According to r2SCAN ΔSCF on r2SCAN+rVV10 geometries, a surface Ir atom (bonded to 9 Ir, and to C of the adsorbate; 1.2 Å below the adsorbate-free surface's top heavy atom) beside intact adsorbed CpH on (2×2) phase of fcc-site O on Ir(111) at 1/4 ML coverage (adsorbed at an areal density of 0.98/nm²) (remark: its lab check passed, but had no case like this; a bond of the surface opens) has a core-level Ir 4f7/2 binding energy (from the Fermi level, calibrated to one measured line) of 60.60 eV, a core-level Ir 4f7/2 binding-energy shift (relative to the substrate's own line) of -0.21 eV, an initial-state part of the Ir 4f7/2 shift (relative to the substrate's own line) of -0.31 eV and a final-state (screening) part of the Ir 4f7/2 shift (relative to the substrate's own line) of 0.10 eV.